DFT results

According to BEEF-vdW, Ir3Sn4 (P-1) has an electronic DOS in a window of about ±0.4 eV centered on the Fermi energy of 0.530 states/eV per atom.